amorphous HfO2 with 6.7 OH per 100 Å² of surface, reaction O-H* + MoCp2H2 → O-MoH(C5H5)2* + H2 (MoCp2H2 = bis(cyclopentadienyl)dihydridomolybdenum), lateral cell area 1.19 nm², under 10 Pa of gas by transition-state theory on optB88-vdW//r²SCAN+rVV10 (remark: r2SCAN+rVV10 missed its lab check on sticking probabilities; one patch of a glass that a learned potential made; with estimated vibrations) → base-10 logarithm of the per-site net rate in s⁻¹ at 150 °C, assuming no competing reactions -9.7, base-10 logarithm of the per-site net rate in s⁻¹ at 250 °C, assuming no competing reactions -6.0, base-10 logarithm of the per-site net rate in s⁻¹ at 350 °C, assuming no competing reactions -4.9, base-10 logarithm of the per-site net rate in s⁻¹ at 450 °C, assuming no competing reactions -4.2